{"compound": "TiVPt6", "space_group": "P4/mmm", "system": "Fe_V, 1 in 4", "method": "DFT (r2SCAN)", "a [Å]": 3.910, "lattice constant c [Å]": 7.817, "⟨dNN⟩ (dopant site, 12-fold coordination) [Å]": 2.771, "ΔV/V (per-atom volumes) [%]": -0.154}
{"compound": "Pt6Cu5Al", "space_group": "Cmmm", "system": "(010) slab, 11.7 Å film", "method": "DFT (r2SCAN)", "WF [eV]": 5.09}
{"compound": "Cs2Mn3Se4", "space_group": "Ibam", "system": "neutral V_Se, 36-atom cell", "method": "DFT (r2SCAN)", "remark": "not the ground state", "total magnetic moment per cell [μB]": 60, "maximum local spin moment [μB]": 4.562}
{"compound": "C3N", "space_group": "Cmmm", "system": "neutral C-on-N antisite, 32-atom cell", "method": "DFT (LDA)", "remark": "doubtful: differences from other cells or methods may come from unequal k-meshes, smearings or other settings", "maximum local spin moment [μB]": 0.000}